Simulation summary

tetragonal ordered Sn$_{0.5}$Ge$_{0.25}$Si$_{0.25}$ in I$\bar{4}$2d by HSE06+D3 => volume 26.9 Å³/atom
monoclinic TlOsOBr$_{4}$ in C2/m by r²SCAN+rVV10 => density 7.11 g/cm³, energy above competing phases -9 meV/atom, cohesive energy 3.47 eV/atom, states at Fermi level 0.36 per eV per atom
orthorhombic Ca$_{3}$YO$_{4}$(021) surface in Cmmm by DFT (r2SCAN) => surface energy 0.68 J/m2
cubic Bi$_{2}$O$_{3}$ (bismuth trioxide) in I$\bar{4}$3m by DFT (r2SCAN) => net magnetic moment 0.00 μB/atom
4H-silicon carbide in P6$_{3}$mc by G0W0@r²SCAN, with spin-orbit coupling where it matters, averaged at 300 K, over all directions => mean hole mass by G0W0 1.24 mₑ; vs lab value: hole mass 1 m_e (4H, 300 K)
monoclinic TlLa$_{2}$VW$_{2}$O$_{12}$ in C2/c, temperature: 300 by Boltzmann equation in PET-MAD, on a structure that the potential relaxed and DFT didn't => mean lattice thermal conductivity at 300 K by the Boltzmann equation in a learned potential 0.77 W/(m K), lattice thermal conductivity in its best direction at 300 K by the Boltzmann equation in a learned potential 0.87 W/(m K), lattice thermal conductivity in its worst direction at 300 K by the Boltzmann equation in a learned potential 0.72 W/(m K), ratio of the best direction's lattice thermal conductivity to the worst's at 300 K by the Boltzmann equation in a learned potential 1.21, mean lattice thermal conductivity with one isotope of each element at 300 K by the Boltzmann equation in a learned potential 0.77 W/(m K), mean width of the phonons, as a share of their frequency, at 300 K by the Boltzmann equation in a learned potential 6.66 %
rhombohedral Sc$_{20}$Zr$_{7}$N$_{26}$ in R$\bar{3}$m by DFT (r2SCAN) => formation energy -2.12 eV/atom
tetragonal Cu$_{3}$AuAs in P4/nmm by r²SCAN+D4 => density 10.70 g/cm³, states at Fermi level 0.30 per eV per atom